Calculated properties

With hybrid DFT (HSE06), we obtain for Al_As[0] (site 1 of 5) in triclinic Ga5Al2As5Sb2 in No. 1 (28-atom cell) a calculated widest DOS gap near the Fermi level EF of 0.797 eV and a calculated energy gap between occupied and unoccupied states of 0.000 eV.